Computed values

When W₂S₅O (#12) is calculated with PBEsol, the atomic volume is 26 Å³ per atom.
We ran PBEsol on ordered BeHg₀.₅Zn₀.₅Se₀.₅Te₁.₅ (#25) and found that its mean nearest-neighbour (NN) distance of beryllium for a coordination number of 4 is 2.421 Å.
We ran PBEsol on ordered KI₀.₇₅Cl₀.₂₅ (#221) (remark: doubtful: the cell and its end members may not have kept one structure) and found that its mixing energy relative to KCl and KI in the Fm3̄m structure is 33.56 meV/atom.
We ran r2SCAN on a neutral Mg vacancy in Mg2Ir2Al (Immm) (30-atom cell) and found that its average nearest-neighbor outward relaxation at the defect site is -0.027 Å and its maximum change in position of a host atom is 0.186 Å.
When the (100) face of LaIr₂Al₂ (#129) (film thickness 6.4 Å) is calculated with optB88-vdW, the mean density of states in a window of roughly ±0.2 eV centred on E_F is 0.608 states/eV per atom.
When a neutral Cl self-interstitial (Clᵢ) in MnNiCl₆ (#162) (24-site supercell) is calculated with LDA, the net magnetic moment of the simulation cell (spin only) is 16 μ_B and the largest local spin magnetic moment μ_spin is 3.501 μ_B.
We ran r2SCAN on a Zn dopant on an In site (Zn_In) (next to 1 As and 3 Sb) in InAl₂As₂Sb (#156) (1 out of 8) and found that its substitutional energy is -0.5 eV.
We ran r2SCAN on the (112̄0) face of Sc₄GaGeC₂ (#187) (film thickness 4.9 Å) (remark: doubtful) and found that its WF is 3.2 eV.
We ran PBEsol on a neutral Y-site vacancy (V_Y) in YAu₂GaAl (#129) (30-atom simulation cell, with respect to the elemental phases) (remark: doubtful) and found that its energy of formation is 3.8 eV.
We ran rev-vdW-DF2 on the (001) face of Au₃Sn₂Ge₂ (#12) (film thickness 12.5 Å) and found that its WF is 4.6 eV.
We ran r²SCAN+D4 on the (010) face of ordered AlP₀.₈As₀.₂ (#8) (film thickness 7.8 Å) (remark: doubtful: it includes the strain energy of another functional's geometry) and found that its surface energy per unit area is 1.1 J m-2.
When the (001) face of LaFeF₆ (#225) (film thickness 12.8 Å) is calculated with HSE06, the calculated E_g is 4.2 eV.